At the r2SCAN+rVV10 level, antipolar Pbca-Hf₀.₅Zr₀.₅O₂ with 6.25% of the host cations replaced by calcium and 3.12% of the oxygen sites left vacant to compensate (on a (111) polar-phase template at +2% epitaxial strain, in its own energetically favored orientation, one Hf₁₅Zr₁₅Ca₂O₆₂ quasirandom configuration) shows an effective coordination number around Ca of 5.9, a mean bond length of calcium atoms of 2.340 Å, an effective coordination number around Hf of 6.6, a mean bond length of hafnium atoms of 2.136 Å, an effective coordination number around Zr of 6.5 and a mean bond length of zirconium atoms of 2.156 Å.